ScIn3S6 (space group R32), R32 atomic arrangement with 50% mixed pairs
functional: DFT (r2SCAN)
E − E(R3 ordering): 2.387 meV atom⁻¹